Compound, Case, Theory, Remark, Result
F/a-HfO2 at 6.7 F atoms nm⁻², "C atom (bonded to 3 H and Al; C-Al 1.97 Å) of intact adsorbed AlMe2Cl, surface coverage 0.84 nm⁻²", r2SCAN ΔSCF on r2SCAN+rVV10 geometries, "its lab check passed, but had no case like this; one small patch, and a learned potential made the glass; the surface is metastable, as it has a lower form", "C 1s BE (vs. E_vac of the adsorbate-free surface, one-point calibration to experiment) 288.73 eV"
α-cristobalite SiO2(101) with 4.9 OCH3 per nm², "C atom (in CH3AlCl; bonded to 3 H and Al) of reacted AlMe2Cl (split into CH3AlCl (on O) and C2H6 (with CH3 from the slab, with no bond to the surface)), coverage 0.61 per nm²", PBEsol ΔSCF on r2SCAN+rVV10 geometries, "its lab check passed, but had no case like this; other products may be lower", "C 1s BE (vs. E_vac of the adsorbate-free surface, one-point calibration to experiment) 288.09 eV"
bare GaAs (110) substrate, "C atom (bonded to O and Co; one of 2 alike) of intact adsorbed CoCp(CO)2, surface coverage 0.74 nm⁻²", r2SCAN ΔSCF on r2SCAN+rVV10 geometries, "its lab check passed, but had no case like this; less sure, as electrons probably drifted into a level that the hole pulls down", "C 1s BE (vs. E_vac of the adsorbate-free surface, one-point calibration to experiment) 292.47 eV"
clean Ir(111), "C atom (in C7H9; bonded to 2 H and 2 C) of the adsorbed product of the step Ru(EtCp)2 → Ru(EtCp)* + EtCp*, surface coverage 0.98 nm⁻²", r2SCAN ΔSCF on r2SCAN+rVV10 geometries, "its lab check passed, but had no case like this; the product may have lower forms", "binding energy of the C 1s photoemission line (zero at the Fermi level, calibrated using one measured line) 284.66 eV"
"bare θ-TaN(0001), ending in Ta", "C atom (in C5HF6O2; bonded to O and 2 C, and to Ta of the surface; one of 2 alike) of reacted hexafluoroacetylacetone (enol) (split into C5HF6O2 (on Ta) and H (on Ta)), surface coverage 1.12 nm⁻²", r2SCAN ΔSCF on r2SCAN+rVV10 geometries, "its lab check passed, but had no case like this; the surface is metastable, as it has a lower form; other products may be lower", "binding energy of the C 1s photoemission line (zero at the Fermi level, calibrated using one measured line) 285.19 eV"
clean W(110), "C atom (in C5H4; bonded to H and 2 C, and to W of the surface; one of 2 alike) of the adsorbed product of the step C5H5* → C5H4* + H* (earlier: Cp is adsorbed alone), surface coverage 0.88 nm⁻²", r2SCAN ΔSCF on r2SCAN+rVV10 geometries, "its lab check passed, but had no case like this; the product may have lower forms", "binding energy of the C 1s photoemission line (zero at the Fermi level, calibrated using one measured line) 284.73 eV"
"p(2×1)-O/Mo(110) (0.5 ML, threefold hollow)", "C atom (in C6H14N; bonded to 3 H and C; one of 4 alike) of the adsorbed product of the step SiH3(NiPr2) → SiH3* + NiPr2*, surface coverage 0.89 nm⁻²", r2SCAN ΔSCF on r2SCAN+rVV10 geometries, "its lab check passed, but had no case like this; the product may have lower forms", "binding energy of the C 1s photoemission line (zero at the Fermi level, calibrated using one measured line) 284.25 eV"
NH-terminated TiN(111) (1 ML of NH on the sites of the next N layer), "C atom (bonded to 3 H and Al; one of 2 alike) of intact adsorbed AlMe2(OiPr), surface coverage 1.08 nm⁻²", RPBE ΔSCF on r2SCAN+rVV10 geometries, "its lab check passed, but had no case like this; an idealized termination; the hole is probably overscreened in this small cell", "binding energy of the C 1s photoemission line (zero at the Fermi level, calibrated using one measured line) 283.92 eV"
fluorinated anatase TiO2(101) bearing F at 5.2 terminal and 5.2 bridging sites per nm², "C atom (bonded to O and 2 C; one of 2 alike) of intact adsorbed acetylacetone (enol), surface coverage 0.86 nm⁻²", r2SCAN ΔSCF on r2SCAN+rVV10 geometries, "its lab check passed, but had no case like this; a bond of the surface opens", "C 1s BE (vs. E_vac of the adsorbate-free surface, one-point calibration to experiment) 294.10 eV"
"ZrO2(-111) (monoclinic, hydroxylated, bridging OH at 4.5 nm⁻²)", "C atom (in C7H10NZr; bonded to 2 H, N and Zr) of the adsorbed product of the step O-Zr(C5H5)(NMe2)2* → O-Zr(C5H5)(NMeCH2)* + HNMe2 (earlier: ZrCp(NMe2)3 binds at O-H and loses NMe2 as HNMe2), surface coverage 0.75 nm⁻²", HSE06 ΔSCF on r2SCAN+rVV10 geometries, "its lab check passed, but had no case like this; the product may have lower forms", "C 1s BE (vs. E_vac of the adsorbate-free surface, one-point calibration to experiment) 288.06 eV"
"hydroxylated α-Al2O3(0001), with 15.3 bridging OH per nm²", "C atom (in a molecule with no bond to the surface; bonded to 3 H and Al; one of 3 alike) of intact adsorbed Al2Me6, coverage 0.73 per nm²", PBEsol ΔSCF on r2SCAN+rVV10 geometries, "its lab check passed, but had no case like this; partly dissociated, with a bond stretched by over 18%", "C 1s BE (vs. E_vac of the adsorbate-free surface, one-point calibration to experiment) 287.50 eV"
bare Ge(100) p(2×2) surface with tilted dimers, "C atom (in C4H10AlO; bonded to H, O and 2 C) of the adsorbed product of the step AlMe2(OiPr) → AlMe(OiPr)* + Me*, surface coverage 0.78 nm⁻²", r2SCAN ΔSCF on r2SCAN+rVV10 geometries, "its lab check passed, but had no case like this; the product may have lower forms; less sure, as electrons probably drifted into a level that the hole pulls down", "C 1s BE (vs. E_vac of the adsorbate-free surface, one-point calibration to experiment) 291.74 eV"
bare InP (110) substrate, "C atom (in CH3; bonded to 3 H, and to P of the surface) of reacted InMe3 (split into C2H6In (on In and P) and CH3 (on P)), surface coverage 0.68 nm⁻²", r2SCAN ΔSCF on r2SCAN+rVV10 geometries, "its lab check passed, but had no case like this; other products may be lower", "C 1s BE (vs. E_vac of the adsorbate-free surface, one-point calibration to experiment) 289.60 eV"
bare hexagonal La2O3(0001), "C atom (bonded to O and 2 C, and to O of the surface) of intact adsorbed hexafluoroacetylacetone (enol), coverage 0.83 per nm²", PBEsol ΔSCF on r2SCAN+rVV10 geometries, "its lab check passed, but had no case like this; a little less sure, as it converged slowly", "C 1s BE (vs. E_vac of the adsorbate-free surface, one-point calibration to experiment) 293.03 eV"
"H/Si(100)-(2×1) (1 ML, one H per dimer atom)", "C atom (in C6H18N3V; bonded to 3 H and N; one of 6 alike) of the adsorbed product of the step Si-H* + V(NMe2)4 → Si-V(NMe2)3* + HNMe2, surface coverage 0.85 nm⁻²", HSE06 ΔSCF on r2SCAN+rVV10 geometries, "its lab check passed, but had no case like this; the product may have lower forms", "C 1s BE (vs. E_vac of the adsorbate-free surface, one-point calibration to experiment) 290.60 eV"
clean Pd(111), "C atom (bonded to O and Mo; one of 3 alike) of intact adsorbed Mo(CO)6, surface coverage 0.95 nm⁻²", r2SCAN ΔSCF on r2SCAN+rVV10 geometries, "its lab check passed, but had no case like this; at best metastable, as a reacted form is lower", "binding energy of the C 1s photoemission line (zero at the Fermi level, calibrated using one measured line) 285.77 eV"
β-Si3N4(0001) slab terminated by 6.0 OH and 6.0 NH per square nanometer of surface, "C atom (bonded to 3 H and Al; one of 2 alike) of intact adsorbed AlMe2Cl, surface coverage 0.67 nm⁻²", PBEsol ΔSCF on r2SCAN+rVV10 geometries, "its lab check passed, but had no case like this; the surface is metastable, as it has a lower form; a bond of the surface opens", "C 1s BE (vs. E_vac of the adsorbate-free surface, one-point calibration to experiment) 288.04 eV"